When InScYb₂O (P4/mmm) is calculated with r2SCAN, the formation energy from the elements is -1.62 eV per atom.

We ran r²SCAN+rVV10 on Al₄NP₂As (Pm) and found that its formation energy from the elements is -0.73 eV per atom.

When PtTi₂ (I4/mmm) is calculated with HSE06, the formation energy from the elements is -0.79 eV per atom.

We ran r2SCAN on BaSr3Zn2 (P4mm) and found that its formation energy from the elements is -0.14 eV per atom.

We ran mBEEF on Ni₅Co₃ (P2/m) (remark: doubtful: it includes the strain energy of another functional's geometry) and found that its formation energy from the elements is -0.03 eV per atom.

When LaAgZnSb2 (P3m1) is calculated with PET-MAD-S 1.6 (machine-learned potential), the formation energy from the elements is -0.63 eV per atom.

We ran WC on InYSe₃ (Pnma) (remark: doubtful: it includes the strain energy of another functional's geometry) and found that its formation energy from the elements is -1.14 eV per atom.

When Cd₂Ba₂As₂O (I4/mmm) is calculated with LDA (remark: doubtful: it includes the strain energy of another functional's geometry), the formation energy from the elements is -1.05 eV per atom.

When GaIn₄MgO₈ (R3m) is calculated with PBEsol, the formation energy from the elements is -1.75 eV per atom.

When Bi₃Zn₂Ca₂Ba₂As (Cm) is calculated with PBEsol, the formation energy from the elements is -0.78 eV per atom.

When Al₂MgGeN₄ (I4̄2m) is calculated with PET-OMat-S (machine-learned potential), the formation energy from the elements is -1.01 eV per atom.

When InBa₂O₃Cl (P4/nmm) is calculated with PBEsol, the formation energy from the elements is -2.38 eV per atom.

We ran PBEsol on PbSnMo (Ima2) and found that its formation energy from the elements is 0.17 eV per atom.

When TaMo2Ga (P4/mmm) is calculated with r²SCAN+rVV10, the formation energy from the elements is -0.09 eV per atom.

When HfZnAg₂Te₄ (I4̄) is calculated with rev-vdW-DF2 (remark: doubtful: it includes the strain energy of another functional's geometry), the formation energy from the elements is -0.27 eV per atom.

When La4N2Se3 (C2/c) is calculated with PBEsol, the formation energy from the elements is -1.88 eV per atom.

When PtSr₂Ge (Amm2) is calculated with HSE06 (remark: doubtful: it includes the strain energy of another functional's geometry), the formation energy from the elements is -0.77 eV per atom.

When Ta2VSi2C5 (P3m1) is calculated with PBEsol, the formation energy from the elements is 0.02 eV per atom.

We ran PBEsol on ZrAgCu (I4mm) and found that its formation energy from the elements is -0.09 eV per atom.

We ran PET-OMat-S (machine-learned potential) on CdHgZn2Se4 (Cm) and found that its formation energy from the elements is -0.54 eV per atom.

We ran r²SCAN+rVV10 on LiZnAs (P4/nmm) (remark: doubtful: it includes the strain energy of another functional's geometry) and found that its formation energy from the elements is -0.54 eV per atom.

We ran r²SCAN+rVV10 on Ta₄BN (I4̄m2) (remark: doubtful: it includes the strain energy of another functional's geometry) and found that its formation energy from the elements is -0.61 eV per atom.

When ordered ZrS₁.₂₅Te₀.₇₅ (P3m1) is calculated with BEEF-vdW, the formation energy from the elements is -1.32 eV per atom.

When TiHf₂Se₆ (R3̄) is calculated with HSE06+D3(BJ), the formation energy from the elements is -1.43 eV per atom.